Simulation summary

formula & symmetry & case & functional & remark & result & expt. \\
\hline
NbReS$_2$Se$_2$ & P$\bar{6}$m2 & - & SCAN & - & density of states within about 0.2 eV of the Fermi level 0.666 states/eV per atom & - \\
ReSeTe & P-6m2 & - & rVV10 & - & density of states within about 0.2 eV of the Fermi level 0.858 states/eV per atom; spin polarisation near the Fermi level 13.91 %; largest spin moment on one atom 0.512 μB & - \\
GeMoCSn & Pmm2 & - & DFT-LDA & - & density of states within about 0.2 eV of the Fermi level 0.501 states/eV per atom; mean Fermi velocity 4.494 10⁵ m/s & - \\
SnTiS$_2$Te$_2$ & Pm & - & PBE+D3(BJ) & - & density of states within about 0.2 eV of the Fermi level 0.349 states/eV per atom & - \\
FePSe$_3$ & R$\bar{3}$ & ε$_{biax}$ = -0.5% in the (0001) plane & PBE+D3(BJ) & doubtful & density of states within about 0.2 eV of the Fermi level 0.503 states/eV per atom; energy relative to the unstrained cell 0.212 meV/atom; mean in-plane stress, positive in tension -0.704 GPa & - \\
Au4SnSb & R3 & at 8 GPa & r2SCAN meta-GGA & - & density of states within about 0.2 eV of the Fermi level 0.315 states/eV per atom & - \\
Pt-Zn-Sn compound Pt$_3$Zn$_3$Sn$_2$ & Pmm2 & ε$_{biax}$ = -2% in the (010) plane & DFT (PBEsol) & - & density of states within about 0.2 eV of the Fermi level 0.344 states/eV per atom; mean in-plane stress, positive in tension -3.147 GPa & - \\
vanadium molybdenum sulfide VMoS$_5$ & I4mm & 8 GPa & TPSS & - & density of states within about 0.2 eV of the Fermi level 0.609 states/eV per atom & - \\
zirconium silicon telluride & P4/nmm & fixed ZrGeTe cell & PBE+D3(BJ) & - & density of states within about 0.2 eV of the Fermi level 0.275 states/eV per atom; shear modulus (Hill average) 56.03 GPa; Young's modulus (Hill average) 137.8 GPa; elastic constant C11 159.9 GPa; elastic constant C12 43.03 GPa; elastic constant C13 67.15 GPa & - \\
iron selenide & P6$_3$/mmc & - & DFT (PBEsol) & - & density of states within about 0.2 eV of the Fermi level 1.057 states/eV per atom; mean Fermi velocity 2.844 10⁵ m/s; spin polarisation near the Fermi level -37.35 %; largest spin moment on one atom 1.799 μB & - \\
YSbTeSe & R3m & - & r²SCAN+rVV10 & - & density of states within about 0.2 eV of the Fermi level 0.453 states/eV per atom; mean Fermi velocity 4.578 10⁵ m/s & - \\
Pt$_3$NiGeSi$_3$ & Pm & - & WC & - & density of states within about 0.2 eV of the Fermi level 0.274 states/eV per atom & - \\
Fe-Sn compound Fe$_3$Sn & Pm$\bar{3}$m & fixed Fe$_3$Ga cell & revTPSS & - & density of states within about 0.2 eV of the Fermi level 0.599 states/eV per atom; mean Fermi velocity 2.700 10⁵ m/s; spin polarisation near the Fermi level -66.15 %; largest spin moment on one atom 2.101 μB & unstrained Fe3Sn (D0_19, P63/mmc): ordered moment 2.27 μB (for Fe, 77 K) \\
W-Cu-Al compound W$_2$CuAl$_5$ & P4/mmm & ε$_{biax}$ = -1.6% in the (110) plane & SCAN & doubtful & density of states within about 0.2 eV of the Fermi level 0.092 states/eV per atom & - \\
trigonal platinum dibismuthide & P31m & - & DFT (PBE) & - & density of states within about 0.2 eV of the Fermi level 0.390 states/eV per atom & - \\
Ru4PtNi3 & P4/mmm & - & r2SCAN meta-GGA & - & density of states within about 0.2 eV of the Fermi level 1.306 states/eV per atom & - \\